Simulation summary

crystal; system; theory; remark; result
one Rh atom on free-standing intact monolayer h-BN under 6% biaxial tension; -; rev-vdW-DF2 on r2SCAN+rVV10 geometries; not checked against measurements; activation energy for penetration of the sheet from the site where it lands 3.47 eV
bond scission in CHCC* giving CH* and C2* on the Si-terminated (111) facet of CoSi2 bearing 16.1 Si adatoms per nm²; lateral cell area: 1.12 nm²; optB88-vdW//rev-vdW-DF2; "not checked against measurements; the products may have a lower form, or attract"; reaction energy with each species adsorbed separately 1.73 eV